{"compound": "monoclinic CdSnO3", "space_group": "No. 12", "method": "PBE", "calculated bandgap energy [eV]": 0.3, "experimental value": "CdSnO3 (perovskite): band gap 3.0 eV"}
{"compound": "monoclinic Zr2HfGeO8", "space_group": "No. 8", "method": "HSE06", "calculated bandgap energy [eV]": 5.3}
{"compound": "orthorhombic CaTi2O5", "space_group": "No. 59", "system": "pressure: 15 GPa", "method": "HSE06", "calculated bandgap energy [eV]": 3.5}
{"compound": "monoclinic TaNb2C3", "space_group": "No. 12", "system": "C2/m-ordered, unlike-pair fraction 50%", "method": "PBE", "calculated bandgap energy [eV]": 0.0}
{"compound": "LiCa2Mg", "space_group": "Fm-3m", "system": "-1.5% biaxial strain in the (001) plane, other dimensions held", "method": "PBEsol", "calculated bandgap energy [eV]": 0.0}
{"compound": "rock-salt VO", "method": "WC", "calculated bandgap energy [eV]": 0.0}
{"compound": "trigonal C2Si", "space_group": "No. 156", "system": "under biaxial strain of -1.2% in the (0001) plane", "method": "GW (G₀W₀@PBE)", "calculated bandgap energy [eV]": 2.1}
{"compound": "AuSn2", "space_group": "Fm-3m", "method": "PBE", "calculated bandgap energy [eV]": 0.0, "experimental value": "AuSn2 (Pbca): band gap 0 eV (a metal, no gap)"}